Formula & Case & Functional & Remark & Core-level O 1s binding energy (from the vacuum level of the adsorbate-free surface, calibrated to one measured line) [eV] & Core-level O 1s binding-energy shift (relative to the substrate's own line) [eV] \\
\hline
surface of dried amorphous SiO2, with exposed Si atoms under strain and 1.4 free OH per square nanometre & surface O atom (bonded to Si, and to C of the adsorbate; 1.8 Å below the adsorbate-free surface's top heavy atom) beside reacted CO (inserted into a surface Si-O bond), coverage 0.69 per nm² & PBEsol ΔSCF on r2SCAN+rVV10 geometries & its lab check passed, but had no case like this; one small patch, and a learned potential made the glass; the surface is metastable, as it has a lower form; other products may be lower & 538.45 & 0.27 \\